Task: estimate the HSE result for ordered AlP0.25As0.75 (P-4m2, No. 115) (+3% biaxial strain in (001), no Poisson relaxation).
Answer: calculated band gap 2.05 eV

Q: What does GGA-PBEsol give for Na4AuBr2Cl (P2/m, No. 10)?
A: The mean electronic relative permittivity is 3.560 and the long-wavelength refractive index (mean over directions) is 1.887.

Task: estimate the HSE12 result for palladium gold oxide (PdAuO2) (R-3m, No. 166).
Answer: volume 14.2 Å³/atom

Task: estimate the r²SCAN result for zinc selenide (ZnSe) (+1.5% uniaxial deformation along [001]).
Answer: density 5.252 g/cm³, mean distance to the nearest neighbour 2.457 Å, shortest distance from Zn to its first shell of neighbours 2.457 Å, longest distance from Zn to its first shell of neighbours 2.457 Å and mean transverse strain -0.544 %
As measured, unstrained ZnSe (F-43m) has a density of 5.26 g/cm³ (300 K).